Computed values

Q: What does GGA-PBEsol give for NbW3Mo(010) surface (Fmm2) (4.5 Å film)?
A: The average DOS within approximately ±0.2 eV of the Fermi level is 1.002 states/eV per atom.